Simulation summary

Q: What does r2SCAN give for Co20Ga3B6 (cobalt gallium boride) (space group Fm-3m)?
A: The shear modulus μ is 88 GPa and the modulus of elasticity is 233 GPa.

Q: What does r2SCAN give for CePd2Ge2 (cerium palladium germanide) (space group I4/mmm)?
A: The total magnetic moment per atom is 0.0 μB per atom.